DFT results

Task: estimate the PET-OMat-S+D3(BJ) (machine-learned potential) result for Cs2InCl5 [I4mm].
Answer: elastic constant C44 5.22 GPa, Poisson's ratio (Hill average) 0.319, longitudinal speed of sound in a polycrystal 2.289 km/s, transverse speed of sound in a polycrystal 1.181 km/s and elastic Debye temperature 119.0 K